First-principles data

| Crystal | Symmetry | Method | Shear modulus [GPa] | Young's modulus [GPa] | experiment |
|---|---|---|---|---|---|
| hexagonal CoPd7Si4 | P-62m, #189 | DFT-r2SCAN | 52 | 142 | - |
| Ba3Pb2(BO3)3Cl | C2221 | DFT-r2SCAN | 24 | 64 | - |
| monoclinic CuLaO3 | C2/m, #12 | r2SCAN+U | 50 | 133 | - |
| chalcopyrite BeCN2 | I-42d, #122 | DFT-r2SCAN | 308.1 | 706 | - |
| monoclinic BLiO4Si | Pc, #7 | DFT-r2SCAN | 78 | 187 | - |
| tetragonal GeO2 | I4/m, #87 | DFT-r2SCAN | 62 | 162 | GeO2 (amorphous, vitreous): shear modulus = 18.1 GPa (298 K), Young's modulus = 45 GPa (77 K) |
| orthorhombic AgCd2InS4 | Pmn21, #31 | r2SCAN+rVV10 | 15 | 41 | - |
| tetragonal Nb5O7 | P4/mmm, #123 | DFT-r2SCAN | 102 | 266 | - |
| rhombohedral As2Ca5F10Mn2Sr | R-3m, #166 | r2SCAN+U | 33 | 86 | - |
| monoclinic NbO4Ti | C2/m, #12 | r2SCAN+U | 105 | 275 | - |
| MnCu2 | C2/m | DFT-r2SCAN | 51 | 135 | - |
| trigonal AlGaInMnO6 | P31m, #157 | DFT-r2SCAN | 80 | 211 | - |
| orthorhombic Cr3P2Si | Pnma, #62 | DFT-r2SCAN | 82 | 193 | - |
| monoclinic As2AuHgNaSr | P21/m, #11 | r2SCAN+rVV10 | 26 | 64 | - |
| triclinic F2Na15O18ReSn4 | P-1, #2 | r2SCAN+rVV10 | 53 | 129 | - |
| NiOs2O6 | R3 | r2SCAN+U | 101 | 256 | - |
| rhombohedral C2MgOSi2 | R3m, #160 | DFT-r2SCAN | 152 | 361 | - |
| orthorhombic CoFeSi | Pnma, #62 | DFT-r2SCAN | 62 | 167 | - |
| SrCaCoN2 | C2/m | DFT-r2SCAN | 26 | 67 | - |
| rhombohedral Cu7MgO14Rh6 | R-3, #148 | DFT-r2SCAN | 46 | 126 | - |
| hexagonal Fe4O7Sr | P63/m, #176 | r2SCAN+U | 52 | 138 | - |
| RuO2 | P42/mnm | DFT-PBEsol | 97.5 | 262 | - |
| orthorhombic Ga2IrOsTh3 | Imm2, #44 | DFT-r2SCAN | 40 | 107 | - |
| tetragonal Al4CoFe3 | P4/mmm, #123 | DFT-r2SCAN | 99 | 242 | - |
| tetragonal Mn11Pd21 | P4/mmm, #123 | DFT-r2SCAN | 60 | 158 | - |
| tetragonal Bi2MnZr4 | I4/mcm, #140 | DFT-r2SCAN | 48 | 118 | - |
| trigonal Cu5FeO13Rh6 | P3m1, #156 | r2SCAN+U | 49 | 134 | - |
| Mo2CrAl3Ge3 | Fdd2 | DFT-r2SCAN | 103 | 251 | - |
| hexagonal GaMn3Ti2 | P63/mmc, #194 | DFT-PBEsol | 91 | 238 | - |
| rhombohedral FeCmO3 | R3c, #161 | r2SCAN+U | 76 | 196 | - |
| triclinic FLiMnMoO4 | P-1, #2 | DFT-r2SCAN | 23 | 58 | - |
| CoSO3·5H2O | P1 | r2SCAN+rVV10 | 19 | 48 | - |